Simulation summary

Compound & Space group & Method & Lowest ω_opt(Γ) (< 0 if imaginary) [cm^-1] \\
\hline
cubic PdMg₂ & Fm3̄m & PET-MAD-S 1.6 (machine-learned potential) & 181.4 \\
orthorhombic RuB₂ & Pmmn & PBEsol & 138.6 \\